First-principles data

formula	case	method	remark	quadrupole coupling C_Q of ¹⁷O [MHz]
a-InGaZnO4 at a low density of 4.75 g/cm³	O atom (bonded to 2 In and 2 Zn; 3.93 Å from the defect) at interstitial H (charge +1; as a hydroxyl; nearest metals Zn at 2.5 Å, Ga at 2.6 Å, Zn at 2.6 Å, In at 2.6 Å and In at 2.8 Å)	LAK on r²SCAN geometries	such values missed their lab check; a learned potential made the glass	2.81